Simulation summary

| Compound | Symmetry | Theory | κph,a (300 K, r2SCAN BTE) [W/mK] | BTE-calculated b-direction phonon thermal conductivity κph at 300 K in r2SCAN [W/mK] | r2SCAN BTE lattice thermal conductivity along c at 300 K [W/mK] | κ-weighted median phonon MFP (r2SCAN, BTE, 300 K) [nm] | Directionally averaged lattice thermal conductivity κl at 300 K for a monoisotopic composition (Peierls–Boltzmann equation, r2SCAN) [W/mK] | Four-phonon contribution to the total scattering rate of heat-carrying phonons at 300 K (BTE, r2SCAN) [%] |
|---|---|---|---|---|---|---|---|---|
| Y3ScS6 | R3 | r²SCAN | 4.08 | 4.08 | 4.95 | 64.0 | 4.38 | 5.0 |
| PKU-5 (Al4B6O15) | - | r²SCAN | 10.72 | 10.72 | 24.16 | 84.1 | 15.26 | 4.7 |